* (11-20) hexagonal AlCu surface (P-6m2, #187), film 8.3 angstroms in thickness: LDA WF 4.33 eV
* (0 0 1) B20 RuSi surface, film 9.4 angstroms in thickness: PBEsol WF 4.70 eV
* marcasite FeTe2 (Pnnm), (001) surface, 9.6 Å film: RPBE (remark: doubtful) WF 4.63 eV
* Ag (R-3m), (10-11) surface, 4.9 Å film: LDA WF 5.04 eV [measured: Ag (phase not stated): work function 4.26 eV (relatively uncertain, photoemission)]